DFT results

At the rev-vdW-DF2 level, SiH$_2$CH$_3$(a) → SiHCH$_3$(a) + H(a) on Ti$_5$Si$_3$(0001)-Si/Ti (remark: the program warned about an electronic state) shows a Si-H distance in the transition state (breaking bond) of 1.97 Å, a magnitude of the transition state's imaginary frequency (rigid slab) of 516 cm-1, a net Bader charge on the adsorbate in the transition state of -1.06 e and a zero-point correction to the forward barrier of -0.05 eV.